Calculated properties

| compound | case | method | remark | quadrupole coupling C_Q of ¹⁷O [MHz] |
|---|---|---|---|---|
| underdense amorphous InGaZnO4 of density 4.75 g/cm³ | O atom (bonded to 1 In, 1 Ga and 1 Zn; 3.33 Å from the defect) at an O vacancy (charge +2; the missing O was bonded to 2 In and 1 Ga; nearest metals Ga at 2.0 Å, In at 2.4 Å, Zn at 2.8 Å, Ga at 2.8 Å and In at 2.8 Å) | HSE06 on r²SCAN geometries | such values missed their lab check; a learned potential made the glass; includes a lasting rearrangement of the glass | 4.77 |